Simulation summary

In₈GaBi₆ in R3̄ | r2SCAN+rVV10 | In 5s orbital occupancy per atom: 1.4 | band center ε_5s − E_F of occupied In states: -4.71 eV | In 5p orbital occupancy per atom: 1.6 | Ga 4s orbital occupancy per atom: 1.6 | band center ε_4s − E_F of occupied Ga states: -5.12 eV | Ga 4p orbital occupancy per atom: 1.6
C₁₂H₁₀Br₄Hg₂N₄ in P1̄ | r2SCAN+rVV10 | H 1s orbital occupancy per atom: 0.7 | centroid of the occupied H 1s PDOS (E_VBM = 0): -6.13 eV | Br 4p orbital occupancy per atom: 5.6 | centroid of the occupied Br 4p PDOS (E_VBM = 0): -1.13 eV
Ni₆GeSe₂ in I4mm | r2SCAN | Ni 3d orbital occupancy per atom: 8.9 | band center ε_3d − E_F of occupied Ni states: -2.10 eV | Ge 4s orbital occupancy per atom: 1.5 | band center ε_4s − E_F of occupied Ge states: -10.27 eV | Ge 4p orbital occupancy per atom: 3.1 | band center ε_4p − E_F of occupied Ge states: -5.08 eV
Pd₁₄AuIn in Amm2 | r2SCAN | In 5p orbital occupancy per atom: 2.0 | band center ε_5p − E_F of occupied In states: -3.94 eV
Li3In2(PO4)3 in P21/c | r2SCAN | In 5s orbital occupancy per atom: 0.5 | centroid of the occupied In 5s PDOS (E_VBM = 0): -6.21 eV | In 5p orbital occupancy per atom: 0.8 | centroid of the occupied In 5p PDOS (E_VBM = 0): -4.61 eV | P 3p orbital occupancy per atom: 1.0 | centroid of the occupied P 3p PDOS (E_VBM = 0): -4.83 eV
TlLaOSe in C2/m | r2SCAN+rVV10 | Tl 6s orbital occupancy per atom: 1.7 | centroid of the occupied Tl 6s PDOS (E_VBM = 0): -4.96 eV | Tl 6p orbital occupancy per atom: 1.0 | centroid of the occupied Tl 6p PDOS (E_VBM = 0): -2.93 eV | La 5d orbital occupancy per atom: 1.3 | centroid of the occupied La 5d PDOS (E_VBM = 0): -3.16 eV
Fr₂Rb₂CuO₂ in C2/m | r2SCAN+rVV10 | Rb 4p orbital occupancy per atom: 5.9 | band center ε_4p − E_F of occupied Rb states: -12.58 eV | Cu 3d orbital occupancy per atom: 9.5 | band center ε_3d − E_F of occupied Cu states: -2.72 eV | O 2p orbital occupancy per atom: 5.3 | band center ε_2p − E_F of occupied O states: -3.15 eV
Ba₂Ir₂Ga₂B in C2/m | r2SCAN | Ga 4p orbital occupancy per atom: 2.5 | band center ε_4p − E_F of occupied Ga states: -2.16 eV | B 2p orbital occupancy per atom: 2.4 | band center ε_2p − E_F of occupied B states: -3.20 eV